Computed values

methylated amorphous SiO2 with 2.8 Si-CH3/nm² and 1.4 OH/nm² (model of SiOCH), reaction OH* + iPrOH → OiPr* + H2O (iPrOH = isopropanol), A = 1.45 nm², P = 10 Pa by transition-state theory on r2SCAN+rVV10 (remark: this method missed its lab check on sticking probabilities; one patch of a glass that a learned potential made; the slab may have a lower form) → Arrhenius activation energy of the reaction from the adsorbed state (250 °C) 1.26 eV, log10 of the prefactor of the reaction from the adsorbed state in s⁻¹ (250 °C) 11.5, log10 of the rate constant of the reaction from the adsorbed state in s⁻¹ (250 °C) -0.6, log10 of the reverse rate constant in s⁻¹ (250 °C) 1.1, log10 of the reaction probability per collision (250 °C) -10.6
amorphous InGaZnO4 of low density (5.53 g/cm³), O atom (bonded to 2 In and 2 Ga; 2.86 Å from the defect) at an O vacancy holding two H (charge +2; as one H on metal and a hydroxyl; the missing O was bonded to 2 In and 1 Zn; nearest metals In at 2.1 Å, In at 2.1 Å, Zn at 2.6 Å, Zn at 3.6 Å and Zn at 3.6 Å) by DFT (r2SCAN) (remark: not checked against measurements; a learned potential made the glass; without the cell's charged background, about 0.2 eV higher per unit of positive charge; with the core hole its sign may differ) → initial-state O 1s binding-energy shift (relative to its element's mean in the defect-free film) 0.08 eV, initial-state O 1s binding-energy shift (relative to the same atom without the defect) 0.11 eV
*MoCl4 → *MoCl3 + *Cl on Mo(110) predosed with chlorine to 8.0 atoms nm⁻², supercell area of 1.12 nm² by optB88-vdW//rev-vdW-DF2 (remark: the same calculation in rev-vdW-DF2 missed its lab check on clean surfaces' barriers; the barrier may be far too high, as the path may not begin at the reactant's lowest pose; any barrier to entering the layer is left out) → energy of the transition state relative to the gas-phase reactant -0.01 eV
clean Si(001)-2×1 with +1.5% in-plane biaxial strain, reaction SiH4(g) → SiH3* + H* (dissociative adsorption) at the two atoms of one dimer (bare Si and bare Si), 2.44 nm² supercell by transition-state theory on rev-vdW-DF2//r2SCAN+rVV10 (remark: r2SCAN+rVV10 missed its lab check on barriers) → log10 of the rate constant of crossing the barrier in s⁻¹ (from the adsorbed state, 800 °C) 10.8
m-HfO2, N–Si defect pair (N_i–Si_Hf), charge +2, C1 symmetry, local vibrational mode: the 2nd highest of 4, an asymmetric O-N-O stretch by DFT (r2SCAN) (remark: its lab check passed, but had no case like this) → harmonic wavenumber 1150 cm-1, harmonic wavenumber (¹⁵N in place of ¹⁴N at the defect's N) 1125 cm-1
CH3C(CH2)CC(CH2)CH3 adsorbate on Ru(10-11) by r2SCAN+rVV10//rev-vdW-DF2 (remark: the same calculation in rev-vdW-DF2 missed its lab check) → formation energy (against CH4(g) and H2(g)) 4.44 eV